Simulation summary

Formula, Symmetry, System, Functional, Mean outward shift of the defect site's first shell of neighbours [Å], Largest shift of a host atom [Å]
LaIrSi3, I4mm, "V_{La}^{0}, 25-atom simulation cell", PBEsol, -0.045, 0.098
ordered W0.5Mo0.5STe, P3m1, "V_{W}^{0}, 24-atom simulation cell", PBE+D3(BJ), -0.030, 0.304
CaAl2Si2, P-3m1, "V_{Ca}^{0}, biaxial ε∥ = +1% on (0001), 30 atoms/cell", PBE, -0.037, 0.050
hafnium nitride, P63/mmc, "V_{N}^{0}, biaxial ε∥ = -3% on (0001), 36 atoms/cell", PBE, 0.019, 0.031
Ga5As4Sb, Cm, "neutral As vacancy (site 2 of 4), 30-atom cell", r2SCAN, -0.218, 0.666
V2TaMoC4, C2/m, "Mo_{V}^{0}, 32-atom simulation cell", PBEsol, 0.047, 0.068
MgNi4S8, R-3m, "V_{S}^{0} (3-fold site), 26-atom simulation cell", PBE, 0.173, 0.290
magnesium germanium nitride, R3m, "V_{N}^{0} (next to 3 Ge and 1 Mg), 28-atom simulation cell", PBEsol, -0.007, 0.057
CuAu-ordered GaAs0.5Sb0.5, -, "V_{Ga}^{0}, 32-atom simulation cell", PBEsol, -0.342, 0.489
ordered Zr0.75Ti1.25N, Amm2, "V_{N}^{0} (next to 4 Ti and 2 Zr), 24-atom simulation cell", PBEsol, 0.054, 0.124
GaAlAsSb, Pmm2, "neutral As-on-Ga antisite, 32-atom cell", PBE, 0.107, 0.204
ScInAlN3, P3m1, "V_{Al}^{0}, 24-atom simulation cell", PBEsol, 0.142, 0.171
InGa4AlN6, P3m1, "neutral In-on-Ga antisite (site 3 of 4), 36-atom cell", PBE, 0.158, 0.188
ordered W0.5Mo0.5S0.5Te1.5, P3m1, "V_{S}^{0}, 24-atom simulation cell", r2SCAN+rVV10, 0.023, 0.132
BaB2S4, Cc, "V_{B}^{0} (3-fold site), 28-atom simulation cell", PBEsol, -0.211, 1.056
Ta2NbCN2, P1, "V_{Ta}^{0} (3-fold site), 36-atom simulation cell", PBE, 0.137, 0.194
TiMoS4, P-6m2, "S_{Mo}^{0}, 24-atom simulation cell", PBE+D3(BJ), 0.045, 0.078
ordered Mg0.5Zn0.5O, C2/m, "V_{Zn}^{0} (site 1 of 2), 24-atom simulation cell", r2SCAN, 0.110, 0.131
Ba2SrTi3O9, Pm, "V_{Ti}^{0} (site 1 of 2), 30-atom simulation cell", PBEsol, 0.168, 0.291
CoNiO3, R-3, "Ni_{Co}^{0}, 40-atom simulation cell", PBEsol, 0.027, 0.031
InGaAlAs3, Imm2, "V_{As}^{0} (next to 2 Al and 2 In), 30-atom simulation cell", PBE, -0.208, 0.570
ordered Hf0.5Ti0.5, Cm, "V_{Hf}^{0} (site 3 of 3), 36-atom simulation cell", PBEsol, -0.039, 0.342
ordered W0.5Mo0.5Si2, C2/m, "Si_{W}^{0}, 36-atom simulation cell", PBEsol, 0.028, 0.046
ordered Sn1.5Ge0.5SiN4, Imm2, "V_{N}^{0} (next to 1 Ge, 1 Si and 2 Sn), 28-atom simulation cell", PBEsol, -0.002, 0.258